Simulation summary

reaction Ni(Me-amd)2(g) + 2 AlH(CH3)2(g) → Ni(s) + 2 Al(Me-amd)(CH3)2(g) + H2(g), Me-amd: N,N'-dimethylacetamidinate
functional: ωB97M(2) with measured sublimation enthalpies
remark: the same calculation in ωB97M-V missed its lab check
ΔH_rxn(298 K): -4.23 eV

a-InGaZnO4 (low density, 4.75 g/cc), Ga atom (bonded to 4 O at 1.83 to 1.86 Å) (the lower in coupling of 2 such), quenched structure 8, no defects
functional: LAK on r²SCAN geometries
remark: such values missed their lab check; a learned potential made the glass
⁷¹Ga quadrupolar coupling constant C_Q: -16.7 MHz

bare Ru(0001), surface Ru atom (bonded to 9 Ru, and to Al of the adsorbate; level with the adsorbate-free surface's top heavy atom; one of 2 alike) beside reacted AlMe2(OiPr) (split into C4H10AlO (on Ru) and CH3 (on Ru)), coverage 0.99 per nm²
functional: RPBE ΔSCF on r²SCAN+rVV10 geometries
remark: its lab check passed, but had no case like this; other products may be lower
Ru 3d5/2 binding energy (referenced to the Fermi level, calibrated to one measured line): 279.56 eV
ΔEB(Ru 3d5/2) relative to the substrate line: -0.44 eV

acid hydrolysis of the Si–N bond in the silicon nitride cluster model Si(NH2)2F-NH2 by H3O⁺ in aqueous solution, with 3 extra explicit water molecules and 1 M etchant, via an associative route
functional: ωB97M-V/C-PCM//B3LYP-D4
remark: this method missed its lab check
Gibbs free energy of the reactant complex relative to the separated reactants at 25 °C: -8.7 kJ mol⁻¹
first transition-state free energy referenced to the reactants at infinite separation (silicon–oxygen bond formation, 25 °C): 1.4 kJ mol⁻¹
Gibbs free energy at 25 °C of adduct intermediate Int1 referenced to the infinitely separated reactants: -26.5 kJ mol⁻¹
Gibbs free energy of the second intermediate (adduct) relative to the separated reactants at 25 °C: -26.7 kJ mol⁻¹
Gibbs free energy change for forming the third intermediate (adduct) from the isolated reactants at 25 °C: -12.4 kJ mol⁻¹
ΔG(INT4) vs. separated reactants (adduct, 25 °C): -85.7 kJ mol⁻¹

the reaction TiHNCl* → TiNCl* + H* on N/Ti-terminated TiN(100)
functional: harmonic transition-state theory on optB88-vdW//rev-vdW-DF2
remark: the same calculation in rev-vdW-DF2 missed its lab check on barriers
log10 k_fwd (s⁻¹) at 200 °C: -4.4
log10 k_fwd (s⁻¹) at 300 °C: -1.3
log10 k_fwd (s⁻¹) at 400 °C: 0.9
common logarithm of the rate constant of the back reaction in s⁻¹ per site, at 300 °C and unit coverages: 8.1

a-InGaZnO (In:Ga:Zn = 5:1:6), O atom (bonded to 2 In and 1 Ga; 2.87 Å from the defect) at an O vacancy holding two H (charge +2; as one H on metal and a hydroxyl; the missing O was bonded to 1 In, 1 Ga and 1 Zn; nearest metals Zn at 1.7 Å, Ga at 2.0 Å, In at 2.8 Å, Zn at 3.3 Å and Zn at 3.3 Å)
functional: r2SCAN meta-GGA
remark: not checked against measurements; a learned potential made the glass; without the cell's charged background, about 0.2 eV higher per unit of positive charge; with the core hole its sign may differ
initial-state O 1s core-level binding energy shift relative to the O average in the defect-free film: 0.08 eV
initial-state oxygen 1s core-electron binding energy minus that of the same atom without the defect: 0.17 eV

gas-phase negative ion formation via e⁻ + MoO2H2 → MoO2H + H⁻
functional: r²SCAN-D4//ωB97X-D3(BJ)
remark: not checked against measurements
thermochemical onset at 0 K: 2.31 eV

gas-phase reaction ZnEt2 → ZnHEt + C2H4
functional: transition-state theory on ωB97M(2)//PBE0-D3(BJ)
remark: not checked against measurements
common logarithm of the unimolecular rate coefficient in the high-pressure limit (s⁻¹), 200 °C: -8.8
common logarithm of the unimolecular rate coefficient in the high-pressure limit (s⁻¹), 300 °C: -5.1
common logarithm of the unimolecular rate coefficient in the high-pressure limit (s⁻¹), 400 °C: -2.4

Al-doped InAs (F-43m, 6.25% of In sites substituted, 1.1×10²¹ cm⁻³), periodic impurity array (q = 0), undoped r2SCAN+rVV10 latt. params., w/o SOC
functional: HSE06 on r²SCAN geometries
remark: not checked against measurements
dopant scattering strength for electrons 1.19 eV from the band edge at scattering vector 1.03 Å⁻¹, as rms matrix element times cell volume: 13 eV Å³

the gas-phase ligand exchange AlF3 + TiCl4 → AlClF2 + TiCl3F
functional: collision-limit rate theory on PBE0-D3(BJ)//ωB97X-D3(BJ)
remark: not checked against measurements; no saddle was found, and the real rate may be far lower
common logarithm of an upper bound on the second-order rate coefficient in cm³ molecule⁻¹ s⁻¹ at 100 °C in the infinite-pressure limit: -9.6
common logarithm of an upper bound on the second-order rate coefficient in cm³ molecule⁻¹ s⁻¹ at 200 °C in the infinite-pressure limit: -9.5
common logarithm of an upper bound on the second-order rate coefficient in cm³ molecule⁻¹ s⁻¹ at 300 °C in the infinite-pressure limit: -9.5
common logarithm of an upper bound on the second-order rate coefficient in cm³ molecule⁻¹ s⁻¹ at 400 °C in the infinite-pressure limit: -9.4

N at the coincidence interface of Ir(111) with Al-terminated α-Al2O3(0001), most stable site, one solute atom per 0.77 nm², matched at 3:1 surface cells, rotated by 30°, Al2O3 strained by -1.1% and -1.1%
functional: r2SCAN meta-GGA
remark: an idealized interface, with no sites tried inside the Al2O3
shortest N-Al distance from the solute: 1.82 Å
shortest N-Ir distance from the solute: 1.91 Å
net Bader charge of the N solute: -1.16 e
Voronoi volume of the N solute: 9.9 Å^3

α-cristobalite SiO2(101) slab with single (Q3) silanols at a coverage of 4.9 nm⁻², surface O atom (bonded to Si, and to Hf of the adsorbate; 0.2 Å above the adsorbate-free surface's top heavy atom) beside the adsorbed product of the step O-Hf(MeCp)2(OMe)* + H2S → O-Hf(MeCp)2(SH)* + MeOH (earlier: Hf(MeCp)2Me(OMe) binds at O-H and loses Me as CH4), surface coverage 0.61 nm⁻²
functional: r²SCAN ΔSCF on r²SCAN+rVV10 geometries
remark: its lab check passed, but had no case like this; the product may have lower forms
BE(O 1s) relative to E_vac of the surface prior to adsorption (single-line experimental calibration): 536.39 eV
ΔEB(O 1s) relative to the substrate line: -1.58 eV
initial-state contribution to the O 1s core-level shift relative to the substrate peak: -0.76 eV
final-state relaxation term in BE(O 1s) − BE(substrate O 1s): -0.82 eV

Ir on Pt's site beside a vacancy of S in free-standing monolayer 1T-PtS2
functional: HSE06 hybrid DFT
remark: a hybrid suits the metal reservoir poorly; a lower bound, as the guest's own compounds aren't counted; not checked against measurements
neutral defect formation energy (Pt-rich, Ir from fcc Ir): 1.61 eV
neutral defect formation energy (S-rich, Ir from fcc Ir): 0.89 eV

I atom transfer from adsorbed SiBr3I to the Si-terminated NbSi2(10-12) surface, leaving SiBr3*
functional: optB88-vdW//rev-vdW-DF2
remark: not checked against measurements
reaction energy with each species adsorbed separately: -1.49 eV

gaseous Ir(OH), name: hydroxoiridium
functional: binary-encounter-Bethe (BEB) theory on Hartree-Fock orbitals with an ωB97M-V threshold
remark: not checked against measurements; its ionization threshold is unsure; Hartree-Fock's electronic state may differ from DFT's
Maxwellian EII rate coefficient at kT_e = 2 eV: 3.5e-16 m³/s
Maxwellian EII rate coefficient at kT_e = 3 eV: 2.4e-15 m³/s
Maxwellian EII rate coefficient at kT_e = 5 eV: 1.4e-14 m³/s
Maxwellian EII rate coefficient at kT_e = 10 eV: 6.3e-14 m³/s

isolated system of one neutral lithium atom and one neutral rhenium atom, lowest unrestricted SCF solution located
functional: scalar-relativistic r²SCAN
mean-square total spin ⟨S²⟩ at a distance of 0.125 Å: 2.00
mean-square total spin ⟨S²⟩ at a distance of 0.15 Å: 2.00
mean-square total spin ⟨S²⟩ at a distance of 0.2 Å: 2.00
mean-square total spin ⟨S²⟩ at a distance of 0.25 Å: 2.00
mean-square total spin ⟨S²⟩ at a distance of 0.3 Å: 1.00
mean-square total spin ⟨S²⟩ at a distance of 0.35 Å: 1.00

CoH(PF3) adsorbed on the Al/Co-terminated CoAl(110) surface
functional: optB88-vdW//rev-vdW-DF2
remark: the same calculation in rev-vdW-DF2 missed its lab check; a ligand is bound by another atom than usual; the program warned about an electronic state; some starts fell apart, so it may be short-lived
formation energy w.r.t. Co(s) + HF(g) + PH3(g) + H2(g): -2.46 eV

sinoite (disilicon dinitride oxide), copper at the silicon position (Cu_Si), charge -2, spin 1/2, about C1 symmetry, nucleus: N with 2 Si at 1.65 Å and 1 Cu at 1.89 Å, 1.89 Å from the atom with the most spin
functional: HSE06 hybrid DFT
¹⁴N isotropic hyperfine coupling constant: 8.31 MHz
dipolar hyperfine coupling T of ¹⁴N (A∥ = A_iso + 2T): 3.61 MHz
e²Qq/h (¹⁴N): -1.15 MHz
quadrupole asymmetry parameter: 0.65
Voronoi atomic spin population ρ: 0.066 electrons
spin-up minus spin-down s occupation in the atom's PAW sphere: 0.003 electrons

tetragonal (P42/nmc) ZrO2 with S on 3.12% of the anion sites, supercell of Zr32O62S2, σij = 0 for all components
functional: HSE06 hybrid DFT
remark: not checked against measurements; the tetragonal cell is distorted, and is tetragonal only on average
theoretical energy gap (counting any defect levels): 4.1 eV

the aqueous cleavage of the Si-H bond of Si(SiH3)2F-H (a cluster model of silicon) by water, 3 further explicit waters, in pure water, associative path
functional: ωB97M-V/SMD//B3LYP-D4
remark: this method missed its lab check
Gibbs free energy of the reactant complex relative to the separated reactants at 25 °C: 16.0 kJ mol⁻¹
Gibbs free energy change for forming the intermediate adduct from the separated reactants at 25 °C: 68.5 kJ mol⁻¹
Gibbs free energy ΔG at 25 °C of the second transition state, in which the Si–H bond breaks and hydrogen is transferred, referenced to infinitely separated reactants: 75.8 kJ mol⁻¹
Gibbs free energy change from the separated reactants to the product complex at 25 °C: -63.1 kJ mol⁻¹

Si (Fd-3m) substitutionally doped with 1.5×10²¹ cm⁻³ Ga (3.12 at.%), neutral dopants in a periodic supercell, undoped r2SCAN lattice parameters, without SOC
functional: r2SCAN meta-GGA
remark: not checked against measurements
energy difference between the valence band edge and the Fermi level (Ev − EF): 0.367 eV
conduction band edge energy measured from the Fermi level: 1.046 eV

elemental silver [Fm-3m, no. 225], substitutional Co on the Ag site at the maximum of the generalized stacking fault energy (GSFE) curve for 1/6[11-2] slip on the (111) plane
functional: PBEsol on r²SCAN geometries
remark: not checked against measurements
ΔE_seg (site adjacent to the fault plane, nearest position, negative = segregation favored): 0.049 eV
E_seg at the most stable site near the fault, negative for binding: 0.002 eV

first intermediate in the aqueous cleavage of the Si-O bond of Si(NH2)2(OH)-OSiH3 (a cluster model of silicon oxynitride) by HF2⁻, 3 further explicit waters, etchant at 1 mol/L, associative path; at this point: adduct
functional: B3LYP-D4/C-PCM
Si–O_LG distance (LG: leaving group): 1.670 Å
new Si–F bond length: 1.722 Å
∠(new bond, bond to LG): 93 degrees

gaseous Pd(OH), name: hydroxopalladium
functional: binary-encounter-Bethe (BEB) theory on Hartree-Fock orbitals with an ωB97M-V threshold
remark: not checked against measurements; Hartree-Fock's electronic state may differ from DFT's
Maxwellian EII rate coefficient at kT_e = 2 eV: 2.5e-16 m³/s
Maxwellian EII rate coefficient at kT_e = 3 eV: 1.8e-15 m³/s
Maxwellian EII rate coefficient at kT_e = 5 eV: 1.1e-14 m³/s
Maxwellian EII rate coefficient at kT_e = 10 eV: 5.5e-14 m³/s

Cl-covered NiAl(110) (1.1 Cl/nm² on the terrace), etch step *AlCl + *Cl → AlCl2(g) (the Al is an adatom, and takes Cl from the terrace), periodic surface cell, 0.92 nm² in area
functional: RPBE//r²SCAN+rVV10
remark: not checked against measurements; a higher saddle may lie on the way; the open-shell product is less sure
overall activation barrier including product desorption (maximum energy increase from any state to a subsequent one): 2.25 eV

interstitial O at the Σ3 (111)[1-10] symmetric tilt grain boundary in CsCl-type RuAl, 1.62 solute atoms per nm²
functional: PBEsol + Landauer transport
remark: the same calculation in r2SCAN missed its lab check on pure metals' clean boundaries; may not be converged
additional specific resistance due to the solute: -0.31 fΩ m²
AR: 1.19 fΩ m²
mean electron reflection probability: 62.2 %
Landauer conductance per unit cross-sectional area: 0.5236 ×10¹⁵ S/m²

[Ru(C2H6NO)(H2O)4]2+ cation in aqueous media, octahedral, doublet, ligand bound by 1 alcohol O and 1 amine N; ligand, in any protonation state: ethanolamine
functional: B3LYP-D4/C-PCM with no outer waters
O–H bond length for the most positively charged H: 0.973 Å
zero-point energy (ZPE): 506.8 kJ mol⁻¹
ruthenium coordination number (CN): 6

midpoint of the γ-line for 1/6[11-2] slip on (111) in a disordered fcc Cu0.25Pd0.75 solid solution, no segregation
functional: r2SCAN meta-GGA
remark: rough
fault-normal expansion: 0.06 Å

In2O3:Ge (Ia-3, 6.25% of In sites, [Ge] = 1.9×10²¹ cm⁻³), ordered array of neutral impurities, 6 nearest-neighbor O, pure host's r2SCAN lattice, local symmetry -3, spin-orbit coupling neglected
functional: LAK on r²SCAN geometries
remark: not checked against measurements; another form is close in energy, and other methods may prefer it
Fermi level relative to the conduction band minimum: 1.673 eV

Ruddlesden-Popper Sr4Ti3O10, (001) film at +3% biaxial strain, space group Aea2, the ideal Ruddlesden-Popper cell's axes a ≤ b
functional: DFT (PBEsol)
remark: not checked against measurements; the Ruddlesden-Popper cell can't hold tilts that may lower it
a: 4.003 Å
b-axis lattice constant: 4.003 Å
unit-cell dimension c: 27.394 Å
V/Z: 219.50 Å^3
⟨B–X–B⟩ angle (B = octahedral cation, X = bridging anion): 169.7 degrees

polar orthorhombic (Pca21) HfO2 with Ce on 6.25% of the cation sites, (001) film at +2% biaxial strain, one quasi-random Hf30Ce2O64 cell
functional: r²SCAN+rVV10
ECN of Ce: 6.7
mean bond distance of Ce to its bonded neighbours: 2.279 Å
ECN of Hf: 6.6
mean bond distance of Hf to its bonded neighbours: 2.145 Å
ECN of O: 3.3
mean bond distance of O to its bonded neighbours: 2.151 Å

hydrogenated amorphous silicon carbonitride (a-SiCN:H, 39 at.% H, Si36N22C28H54 cell), reaction Si-H + HBr → Si-Br + H2 of one molecule with one Si-H bond, at one 1.47 Å bond picked as typical, with the attacked Si bonded to 1 H and 3 N, and the leaving H to 1 Si, with the molecule beside it, before it reacts
functional: r²SCAN+rVV10
remark: the glass is a bond-switching model
Si(attacked)–H(leaving) distance: 1.47 Å
distance from the molecule-derived Br to the attacked Si site: 5.07 Å
Br(molecule)–H(transferred) distance: 1.47 Å
H···H separation (leaving atom to transferred atom): 4.30 Å